Q: What does CCSD(T) with measured sublimation enthalpies give for the reaction Ru(CH3)Cp(CO)2(g) + 6 NH3(g) → Ru(s) + 6 HCN(g) + 2 CO(g) + 10 H2(g)?
A: The reaction enthalpy at 298 K is 10.82 eV.

Task: estimate the ωB97M-V with measured sublimation enthalpies and rev-vdW-DF2's formation energy of the solid result for the reaction Co(iPr-dad)2(g) + 2 SiH2Cl2(g) → CoSi2(s) + 2 CH3CN(g) + 5 C2H2(g) + 2 HCN(g) + 7 H2(g) + 4 HCl(g) (iPr-dad: 1,4-diisopropyl-1,4-diazabutadiene) (remark: this method missed its lab check).
Answer: reaction enthalpy at 298 K 18.42 eV

Q: What does ωB97M-V with measured sublimation enthalpies and rev-vdW-DF2's formation energy of the solid give for the reaction 15/4 [AlH(CH3)2]2(g) + TiI4(g) → Al3Ti(s) + 4 Al(CH3)2I(g) + 1/2 AlH2(CH3)(g) + 13/2 CH4(g) (remark: this method missed its lab check)?
A: The reaction enthalpy at 298 K is -3.73 eV.

Q: What does ωB97M-V with measured sublimation enthalpies give for the reaction Ir(C2H4)2Cp(g) + 9 (CH3)2NNH2(g) → Ir(s) + 9 CH3NCH2(g) + 9 HCN(g) + 31/2 H2(g) (remark: this method missed its lab check)?
A: The reaction enthalpy at 298 K is 11.52 eV.

Q: What does ωB97M(2) with measured sublimation enthalpies give for the reaction Rh(CH2CHCHCH2)Cp(g) + 9 (CH3)2NNH2(g) → Rh(s) + 9 CH3NCH2(g) + 9 HCN(g) + 29/2 H2(g) (remark: the same calculation in ωB97M-V missed its lab check)?
A: The reaction enthalpy at 298 K is 10.67 eV.

Q: What does ωB97M(2) with measured sublimation enthalpies and rev-vdW-DF2's formation energy of the solid give for the reaction Mo(PF3)6(g) + 2 SiH3CH3(g) → MoSi2(s) + 6 PF3(g) + 2 H2(g) + 2 CH4(g) (remark: the same calculation in ωB97M-V missed its lab check)?
A: The reaction enthalpy at 298 K is 0.83 eV.

Task: estimate the ωB97M(2) with measured sublimation enthalpies and rev-vdW-DF2's formation energy of the solid result for the reaction PtCl2(CO)2(g) + Si2H6(g) → PtSi(s) + SiCl2(g) + 2 CO(g) + 3 H2(g) (remark: the same calculation in ωB97M-V missed its lab check).
Answer: reaction enthalpy at 298 K -1.34 eV

Q: What does ωB97M-V with measured sublimation enthalpies and rev-vdW-DF2's formation energy of the solid give for the reaction Rh(acac)3(g) + 5/2 SiH2Cl2(g) → RhSi(s) + 3 CH3CCH(g) + 3/2 SiCl2(g) + 3 CH2CO(g) + 2 HCl(g) + 3 H2O(g) (acac: acetylacetonate) (remark: this method missed its lab check)?
A: The reaction enthalpy at 298 K is 9.79 eV.

Task: estimate the CCSD(T) with measured sublimation enthalpies and rev-vdW-DF2's formation energy of the solid result for the reaction 5 NbF5(g) + 37/4 SiHCl3(g) + 37/4 H2(g) → Nb5Si3(s) + 25/4 SiF4(g) + 111/4 HCl(g).
Answer: reaction enthalpy at 298 K -0.05 eV

Q: What does ωB97M-V with measured sublimation enthalpies give for the reaction MoOCl4(g) + 3 H2(g) → Mo(s) + 4 HCl(g) + H2O(g) (remark: this method missed its lab check)?
A: The reaction enthalpy at 298 K is -1.28 eV.

Task: estimate the ωB97M(2) with measured sublimation enthalpies and rev-vdW-DF2's formation energy of the solid result for the reaction 2 RuCl4(g) + 14 SiH3Cl(g) → Ru2Si3(s) + 11 SiCl2(g) + 21 H2(g) (remark: the same calculation in ωB97M-V missed its lab check).
Answer: reaction enthalpy at 298 K 1.24 eV

Q: What does CCSD(T) with measured sublimation enthalpies and rev-vdW-DF2's formation energy of the solid give for the reaction Ni(tmeda)Cl2(g) + 2 SiH3CH3(g) → NiSi2(s) + tmeda(g) + C2H2(g) + 4 H2(g) + 2 HCl(g) (tmeda: tetramethylethylenediamine)?
A: The reaction enthalpy at 298 K is 3.44 eV.